DFT results

crystal	space group	case	functional	remark	result
amorphous AlF₃	-	reaction Al* + 3 F* + 3 Hhfac(g) → Al vacancy + Al(hfac)3(g) + 3 HF(g) at a top Al atom (originally bonded to 5 F), 1.39 nm² supercell	rev-vdW-DF2//r2SCAN+rVV10	r2SCAN+rVV10 missed its lab check on which materials etch; one site of one small amorphous model	overall reaction energy per removed atom 2.47 eV
(Ca, Si)-codoped w-GaN with Ca on 25% and Si on 25% of cation sites	-	fully relaxed, single Ga₂₄Ca₁₂Si₁₂N₄₈ SQS	PBEsol	the same calculation in r2SCAN+rVV10 missed its lab check	high-frequency relative permittivity ε_∞ perpendicular to c 5.72; out-of-plane optical dielectric constant (parallel to c) 5.78
amorphous Al₂O₃ with 7.2×10¹⁴ OH/cm²	-	B2H6 adsorbed, surface cell area 1.11 nm²	rev-vdW-DF2//r2SCAN+rVV10	not checked against measurements; includes a surface proton's move; one patch of a glass that a learned potential made; the slab has a lower form	molecular ΔE_ads (negative for binding) -0.45 eV
the gas-phase dissociative electron attachment e⁻ + IrH3 → IrH2 + H⁻	-	-	ωB97M-V//ωB97X-D3(BJ)	not checked against measurements	thermodynamic threshold (T = 0 K) 2.34 eV
Mo	Im3̄m	Al randomly substituted for Mo, 12.0 defects per 100 lattice sites	PBEsol	-	DOS at E_F 0.59 states/(eV atom)
diamond-cubic Ge	Fd-3m	interstitial F, at the measured lattice, charge +1, atom: Ge with 1 F at 1.90 Å and 3 Ge at 2.42 to 2.43 Å, 1.9 Å from the defect	r2SCAN ΔSCF	such values missed their lab check; one k-point can split like atoms by about 0.3 eV	binding-energy shift of the Ge 2p photoemission peak from its position in the defect-free material 0.95 eV; initial-state Ge 2p binding-energy shift with respect to the pristine crystal 0.81 eV; screening contribution to the Ge 2p binding-energy shift with respect to the pristine crystal 0.14 eV
1T-ZrS₂ monolayer, free-standing, with one top-side S point vacancy and one V atom	-	-	HSE06+rVV10 on r2SCAN+rVV10 geometries	not checked against measurements; assumes that the spin changes freely	permeation barrier through the sheet from the upper side, relative to the adsorption site where the atom lands 1.77 eV; out-of-plane diffusion barrier across the sheet from the bottom side, from the landing site 2.09 eV
clean Ru(0001) surface	-	RuO4 adsorbed on a full inhibitor layer of butanethiol (bound by BuSH → C4H9S* + ½ H2; 5.7 per nm²), surface cell area 1.57 nm²	transition-state theory on optB88-vdW//r2SCAN+rVV10	not checked against measurements; each molecule is taken to wait as the bound ion; it binds more strongly between the inhibitors; the adsorbed precursor is ionized, so this holds only at about one per cell; with estimated vibrations	activation energy of non-dissociative desorption at 250 °C (Arrhenius) 1.08 eV; log10(k_des/s⁻¹) for molecular desorption at 150 °C 2.5; log10(k_des/s⁻¹) for molecular desorption at 250 °C 5.0; log10(k_des/s⁻¹) for molecular desorption at 350 °C 6.7
amorphous indium zinc oxide (2:1 In:Zn) with one O replaced by F	-	oxygen position formerly bound to zinc (1.98 Å) and indium (2.12, 2.12, 2.59 Å), electron chemical potential at the CBM, atomic references ½F₂ and ½O₂	HSE06	a learned potential made the glass; not checked against measurements; one site in one model	formation energy of the defect in the +1 charge state -1.59 eV
bare RuAl(110)	-	C atom (in C12H13Ru; bonded to H and 2 C, and to Ru of the surface; one of 2 alike) of reacted (benzene)(1,3-cyclohexadiene)ruthenium (split into C12H13Ru (on Al and Ru) and H (on Ru)), coverage 1.00 per nm²	RPBE ΔSCF on r2SCAN+rVV10 geometries	not checked against measurements; other products may be lower	core-level C 1s binding-energy shift (relative to C bonded to H, 2 C and Ru in gaseous Ru(C6H6)(chd), 1.42, 1.42 and 2.21 Å from its heavy neighbours, after adding the adsorbate-free surface's work function) -1.45 eV
splitting of surface-bound BH₂N(C(CH₃)(NCH₃))(CH₃) into surface-bound BHN(C(CH₃)(NCH₃))(CH₃) and one hydrogen adatom on the (111) face of copper	-	-	harmonic transition-state theory on RPBE//rev-vdW-DF2	the reactant is unbound in this method, so this means little	log10 k_fwd (s⁻¹) at 200 °C 8.0; log10 k_fwd (s⁻¹) at 300 °C 8.9; log10 k_fwd (s⁻¹) at 400 °C 9.6
amorphous In-Ga-Zn oxide (In:Ga:Zn = 2:1:3)	-	Zn atom (neighbours O at 1.87, 2.06 and 2.09 Å; H at 1.61 Å; nearest metal Zn at 2.70 Å; 1.61 Å from the defect) at interstitial H (charge -1; as H on metal; nearest metals Zn at 1.6 Å, Zn at 1.9 Å, Zn at 2.1 Å, Zn at 2.3 Å and Zn at 3.0 Å)	r2SCAN	not checked against measurements; a learned potential made the glass; usually not the lowest form at this charge; without the cell's charged background, about 0.2 eV higher per unit of positive charge; with the core hole its sign may differ	ΔE_B(Zn 1s, initial state) with respect to the pristine-film Zn average 0.44 eV; change in the atom's initial-state Zn 1s binding energy on introducing the defect 0.48 eV
wurtzite GaN	P6₃mc	P_N–Hᵢ, charge +1, atom: N with 1 H at 1.02 Å and 3 Ga at 1.95 to 1.98 Å, 1.0 Å from the defect	r2SCAN ΔSCF	such values missed their lab check	binding-energy shift of the N 1s photoemission peak from its position in the defect-free material 1.16 eV; initial-state N 1s binding-energy shift with respect to the pristine crystal 0.90 eV; screening contribution to the N 1s binding-energy shift with respect to the pristine crystal 0.26 eV
Si-I	-	Ag_Si–Hᵢ, overall spin moment 1 μB when the defect charge is -1, 0 μB when it is -2	r2SCAN + one-dimensional multiphonon theory with HSE06 coupling	one charge would lose its carrier to a band; this level is far from its measurements; from an extrapolated curve; such values missed their lab check badly, and real capture can be far faster	electron capture cross-section σ_n at 300 K via direct multiphonon emission, defect charge q = -1 before capture 2.7e-21 cm²
Si₀.₅Ge₀.₅(100) with Si–OH and Ge–H on every dimer, alternating sides along the dimer row	-	surface Ge atom (bonded to 2 Si and Ge, and to O of the adsorbate; 3.0 Å below the adsorbate-free surface's top heavy atom) beside reacted MoO2Cl2 (split into Cl2MoO (on Ge and H) and O (on Ge and Si)), areal coverage of 0.82 per square nanometer	r2SCAN+rVV10	one random arrangement of the alloy; other products may be lower	shortest Ge–Si bond length 2.40 angstrom; maximum Ge–Si bond length 2.42 angstrom; Ge–Ge bond length 2.42 angstrom; germanium–oxygen bond distance to the adsorbate 1.93 angstrom
adsorbed Ta(CH₂)(CH₃)₂Cl₂ on ε-TaN(101̄1) (N termination)	-	-	rev-vdW-DF2	this method missed its lab check	formation energy taking Ta(s), CH₄(g), HCl(g) and H₂(g) as the reference states -2.82 eV
Ti₂AlN	P6₃/mmc	after r2SCAN structural relaxation	LAK + Boltzmann transport with a constant mean free path	not checked against measurements	orbital MR (B ⊥ I, Bλ = 100 T nm, three-axis average) 0.95 %; orbital MR (B ⊥ I, Bλ = 1000 T nm, three-axis average) 32 %; longitudinal Lorentz-force magnetoresistance Δρ/ρ_0 (three-axis mean, B × mean free path = 100 T nm) 0.38 %; longitudinal Lorentz-force magnetoresistance Δρ/ρ_0 (three-axis mean, B × mean free path = 1000 T nm) 11 %
zinc-blende CdS	-	C_S	r2SCAN with HSE06 band edges	-	(0/1-) CTL above the VBM 1.15 eV; (0/1-) CTL below the CBM 0.96 eV
β-Si₃N₄(0001), surface coverage 6.0 NH₂ nm⁻² and 6.0 NH nm⁻²	-	reaction N-SiH(NMe2)2* + H → N-SiH(NMe2)(NMeCH2)* + H2 (hydrogen abstraction by a radical; following N-H* + SiH(NMe2)3 → N-SiH(NMe2)2* + HNMe2; the grafted Si is bonded to one NH of the surface), 1.50 nm² supercell	rev-vdW-DF2//r2SCAN+rVV10	not checked against measurements	activation barrier relative to the adsorbed state -0.02 eV; transition-state energy relative to the separated reactants -0.19 eV; backward barrier from the adsorbed products 0.53 eV; maximum uphill energy along the full pathway through desorption, from any state to any later one 0.04 eV
electron-impact cracking of InFI gas to InI⁺ + F + 2e⁻	-	-	CCSD(T)//ωB97X-D3(BJ)	not checked against measurements	thermodynamic threshold (T = 0 K) 11.63 eV
tetragonal SrTiO₃	I4/mcm	v_Sr, charge state -1, total spin 1/2, approximate point group C1	DD-PBE0 on HSE06 geometries	this charge is never the stable one; some of the distortion may be the host's own	total spin population on the O atoms 1.07 electrons; total spin population on the Sr atoms -0.01 electrons; total spin population on the Ti atoms -0.06 electrons
antiparallel bilayer of PtS2 on HfS2 in AbC CbA stacking	-	stacking notation starts at the bottom, capitals mark anions, common in-plane lattice imposed on the layers	r2SCAN+rVV10	not checked against measurements	stacking energy ΔE_stack relative to the AbC AcB registry 77.76 meV per unit cell; vdW gap d_vdW (atomic plane to atomic plane) 3.633 angstrom; potential step (top vacuum minus bottom vacuum) 95.8 mV
CH_ad → C_ad + H_ad on the (111) surface of Pt	-	-	rev-vdW-DF2	-	transition-state C–H bond length for the bond being broken 1.54 angstrom; magnitude of the TS imaginary frequency with the slab atoms held fixed 922 cm-1; total net Bader charge of the adsorbed species in the TS geometry -0.18 e; ZPE correction to the forward barrier -0.13 eV
gas-phase reaction Sn(OEt)4 + H2S → Sn(OEt)3(SH) + EtOH	-	-	ωB97M(2)//PBE0-D3(BJ)	not checked against measurements; the barrier from the reactants' complex may be much higher	apparent enthalpy barrier of the single step at 298 K, relative to infinitely separated reactants 4.5 kJ/mol